Simulation summary

Compound  Symmetry  System  Functional  Result
CrB-type ScSi  Cmcm  -  G0W0 from r2SCAN  G0W0 quasiparticle lifetime of electrons 2 eV above the Fermi level 6.1 fs; inelastic mean free path (IMFP) of 2 eV electrons from G₀W₀ 2.6 nm; inelastic mean free path (IMFP) of 5 eV electrons from G₀W₀ 0.5 nm; G0W0 quasiparticle lifetime of holes 2 eV below the Fermi level 7.8 fs; inelastic mean free path (IMFP) of 2 eV holes from G₀W₀ 2.8 nm
ordered InAs0.2P0.8  I-4  (1 1 0) face  r2SCAN+rVV10  surface energy σ 1.00 J/m2
wurtzite Ge0.5Si0.5  -  (10-10) face  r2SCAN  ionization energy 4.69 eV
PtHfO4  P2/m  -  r2SCAN  ρ 10.40 g/cm3; decomposition energy (negative if stable) 36 meV atom⁻¹; cohesion energy 6.08 eV per atom
Nb8Ta4Hf2Sc  I4/m  -  r2SCAN  ρ 11.00 g/cm3; decomposition energy (negative if stable) 65 meV atom⁻¹; cohesion energy 6.59 eV per atom; DOS at E_F 1.34 per eV per atom
SnHg2SiP4  I-4  -  r2SCANh  calculated E_gap 1.29 eV
YCa2Sr6O9  R-3  -  r2SCAN+rVV10  ρ 4.92 g/cm3; decomposition energy (negative if stable) 46 meV atom⁻¹; cohesion energy 5.65 eV per atom; DOS at E_F 0.14 per eV per atom
In2Cu2Se3S  C2  -  HSE06  largest principal value of the lattice thermal conductivity tensor at room temperature (HSE06, phonon BTE) 6.06 W m-1 K-1
Ni12La  I4/mmm  -  r2SCAN  ΔH_f -0.05 eV per atom
cubic In2O3  -  -  r2SCAN with the gap of HSE06, with independent particles  maximum principal long-wavelength index of refraction 1.99; WDD single-effective-oscillator energy E_o 8.0 eV
MoInTe3  Pm  -  r2SCAN+rVV10  volume 32.2 Å³/atom
Al2SrGeO6  P21/c  -  r2SCAN, averaged at 300 K, over all directions  average effective mass of holes 7.12 m₀